{"compound": "calcium difluoride", "space_group": "#225", "system": "H interstitial, charge +1, atom: Ca with 8 F at 2.21 to 2.54 Å and 1 H at 2.26 Å, 2.3 Å from the defect", "method": "HSE06 ΔSCF on r²SCAN geometries", "remark": "such values missed their lab check, which had only other elements", "Ca 2p binding energy shift with respect to the pristine bulk [eV]": 0.70}